Calculated properties

Calculations on a substitutional Cr impurity at the Si site (CrSi) in 4H-carborundum (4H polytype, charge -1, spin 3/2, on the quasi-cubic site of Si, about Cs symmetry, nucleus: C with 3 Si at 1.85 to 1.86 Å and 1 Cr at 2.02 Å, 2.02 Å from the atom with the most spin) with DFT-HSE06 yield an isotropic HFCC for ¹³C of -17.2 MHz, an axial component b of the carbon-13 hyperfine tensor (A∥ = a + 2b) of 0.62 MHz, a local spin population from Voronoi analysis of -0.033 electrons, a s-projected spin magnetization within the atom's PAW sphere of -0.008 electrons and a p-orbital spin population in the atom's PAW sphere of -0.040 electrons.